- CoRh3Sn8 [P422]: r²SCAN calculated density 9.447 g/cm^3, average nearest-neighbor distance 2.760 angstrom, cell parameter a 6.406 angstrom, c lattice constant 5.643 angstrom, mean distance between the rhodium site and the 10 closest atoms 2.798 angstrom
- Zr3MgN [Pmmm]: GGA-PBEsol K0 101 GPa
- Mg4Ca2Te5S [C2/m]: DSH calculated electronic band gap 2.06 eV
- B2PAs [P-4m2]: r²SCAN (remark: without LO-TO splitting) top zone-centre optical mode 765 cm-1
- Al3BN3P [P3m1]: LDA cell volume per atom 10.7 Å^3/atom
- IrTi2 [I4/mmm]: HSE06 K0 206 GPa
- ZnHg2Cd2Te5 [R3m]: Stillinger-Weber (force field) (remark: without LO-TO splitting) top zone-centre optical mode 260 cm-1
- LaNiAl4Ge2 [R-3m], -2% biaxial strain in the (0001) plane: HISS+SOC DOS within ~0.2 eV of EF 0.155 states/eV per atom, E_strain 11.19 meV per atom, mean in-plane normal stress in the tension-positive convention -4.702 GPa
- In2GaN3 [P3m1]: PET-OMAD-S (machine-learned potential) ΔEf -0.15 eV/atom
- AuK3Rb2O2Te [Pmm2]: GGA-PBEsol isotropic shear modulus μ (Hill approximation) 10.96 GPa, VRH Young's modulus 28.47 GPa, Poisson's ratio νH in the Hill approximation 0.299, polycrystalline P-wave velocity 3.141 km s⁻¹, polycrystalline shear wave velocity 1.682 km s⁻¹
- YK2O6I [Fm-3m], +3% (001) biaxial strain: MACE-MPA-0 (machine-learned potential) E_strain 18.68 meV per atom, mean in-plane normal stress in the tension-positive convention 6.320 GPa
- B2 GaRu: GGA-PBEsol DOS within ~0.4 eV of EF 0.838 states/eV per atom, isotropic shear modulus μ (Hill approximation) 103.7 GPa, VRH Young's modulus 270.2 GPa, C11 331.7 GPa, C12 176.4 GPa, C44 125.9 GPa
- AlLiSiSe4 [I-4]: HSE12 (remark: doubtful) conduction-band effective mass 0.44 m0
- Ru2MoW3 [Cmmm], fixed Nb3MoRu2 cell: BEEF-vdW calculated electronic band gap 0.00 eV
- V10ZrHf [C2/m], +1.6% biaxial strain in (001), no Poisson relaxation: r²SCAN DOS within ~0.4 eV of EF 1.596 states/eV per atom, E_strain 7.674 meV per atom, mean in-plane normal stress in the tension-positive convention 5.075 GPa
- Al6PAs5 [P-4m2], at 1 GPa: GGA-PBEsol cell volume per atom 22.2 Å^3/atom
- Nb3W2C5 [P-6m2], fixed W2Mo3C5 cell: HSE06 calculated electronic band gap 0.00 eV
- TaRh [P21/m]: r²SCAN cell volume per atom 15.8 Å^3/atom
- La3Ni2Au [P4/mmm]: HISS C33 113.1 GPa, C44 8.00 GPa, Poisson's ratio νH in the Hill approximation 0.389, polycrystalline P-wave velocity 3.244 km s⁻¹, polycrystalline shear wave velocity 1.385 km s⁻¹, θD from elastic constants 161.9 K
- Zn3MgO4 [P-43m]: GGA-PBEsol (remark: without LO-TO splitting) top zone-centre optical mode 532 cm-1
- CoFe2Ge [P4/mmm], -1% (100) biaxial strain: PET-OMat-S (machine-learned potential) wavenumber of the lowest-lying optical phonon at the Brillouin zone centre (negative if imaginary) 150.3 cm-1
- Al6Cu2Nb3Ti [R3m]: r²SCAN ΔEf -0.47 eV/atom
- AlCr2B [P63/mmc]: GGA-PBEsol ΔEf -0.13 eV/atom
- AuYP [P-6m2]: LDA DOS within ~0.2 eV of EF 0.508 states/eV per atom, average electron speed at the Fermi level 4.800 10⁵ m/s
- Ga2MgS4 [Cmcm]: GGA-PBEsol isotropic shear modulus μ (Hill approximation) 36.36 GPa, VRH Young's modulus 95.55 GPa, Poisson's ratio νH in the Hill approximation 0.314, polycrystalline P-wave velocity 5.798 km s⁻¹, polycrystalline shear wave velocity 3.019 km s⁻¹, θD from elastic constants 388.4 K
- LaAg5Ba2Se5S [Cm], -1% (010) biaxial strain: GGA-PBEsol E_strain 1.393 meV per atom, mean in-plane normal stress in the tension-positive convention -0.903 GPa
- RbCsGeCl4 [I4mm], uniaxial strain ∥ [110]: +1%: HSE06 wavenumber of the lowest-lying optical phonon at the Brillouin zone centre (negative if imaginary) -127.1 cm-1
- Au2RbK2CsP2 [Pm], +1% (001) biaxial strain: HSE06 (remark: without LO-TO splitting) top zone-centre optical mode 303 cm-1
- TaLaBa2O6 [R-3], uniaxially strained by +2.4% along [1-100], zero transverse strain: MACE-MPA-0 (machine-learned potential) E_strain 5.157 meV per atom, longitudinal stress in uniaxial tension (+) or compression (−) 4.317 GPa
- Ti6In2CN [Fm-3m]: N12 DOS within ~0.4 eV of EF 0.887 states/eV per atom, ΔE_mix vs. Pm-3m Ti3InN and Pm-3m Ti3InC -5.700 meV per atom
- CuIn [P6/mmm]: r²SCAN wavenumber of the lowest-lying optical phonon at the Brillouin zone centre (negative if imaginary) 60.48 cm-1, phonon-limited basal-plane resistivity at 300 K 9.580 μΩ·cm, 300 K lattice-scattering resistivity along c 7.264 μΩ·cm, EPC constant λ 0.330, electronic MFP λe (T = 300 K) 14.16 nm
- In3Ga5N8 [P3m1]: GGA-PBEsol ΔEf -0.29 eV/atom